DFT results

PBE0-D3(BJ) on r2SCAN+rVV10 geometries predicts that one Kr atom in Si3N4 (amorphous) (min.-energy site, 1 cell, d(center–nearest atom) = 2.53 Å in pristine glass, min. contact d(Kr···N) = 2.70 Å) (remark: not checked against measurements; a learned potential made the glass) has a solution energy (from the free gas, negative if bound) of 1.61 eV.

r2SCAN on r2SCAN+rVV10 geometries gives one H2 molecule in Si44O66 model of amorphous SiOₓ with x = 1.5 (min.-energy site, 1 cell, d(center–nearest atom) = 2.98 Å in pristine glass, min. contact d(H···O) = 2.61 Å) (remark: not checked against measurements; the glass is a bond-switching model) a solution energy (from the free gas, negative if bound) of -0.05 eV.

r2SCAN+rVV10 on r2SCAN geometries predicts that molybdenum interstitial in amorphous Zr2Al2O7 (q = +4, E_F = E_g/2 above the VBM, average of the lowest-energy sites of all cells) (remark: not checked against measurements; a learned potential made the glass) has a solution energy (against bulk Mo) of 0.98 eV and a solution energy (against a free Mo atom) of -5.01 eV.

r2SCAN on r2SCAN+rVV10 geometries predicts that one Ar atom in HfO2 (amorphous) (min.-energy site, 1 cell, d(center–nearest atom) = 2.48 Å in pristine glass, min. contact d(Ar···O) = 2.66 Å) (remark: not checked against measurements; a learned potential made the glass) has a solution energy (from the free gas, negative if bound) of 1.12 eV.

PBEsol on r2SCAN geometries predicts that yttrium interstitial in amorphous Si4O5N2 (q = +1, E_F = E_g/2 above the VBM, average of the lowest-energy sites of all cells) (remark: not checked against measurements; a learned potential made the glass) has a solution energy (against bulk Y) of -1.99 eV and a solution energy (against a free Y atom) of -6.60 eV.

PBEsol on r2SCAN geometries predicts that iridium interstitial in amorphous Mo2C (relaxed from the largest voids, site-averaged) (remark: not checked against measurements; a learned potential made the glass) has a solution energy (against bulk Ir) of 0.76 eV.

RPBE on rescaled r2SCAN geometries gives the point defect B_i in Rh (#225) (energetically preferred site, surrounded by 6 Rh, B chemical potential set by rhombohedral α-B) (remark: the same calculation in r2SCAN missed its lab check on heats of solution) a solution energy (without zero-point energy) of -0.35 eV.

PBEsol on rescaled r2SCAN geometries predicts that the point defect S_i in CuAl2 (#140) (lowest-energy site, S coordinated by 4 Al, relative to gas-phase S2) (remark: not checked against measurements) has a solution energy (without zero-point energy) of -0.34 eV and a solution energy (with zero-point energy from r2SCAN) of -0.31 eV.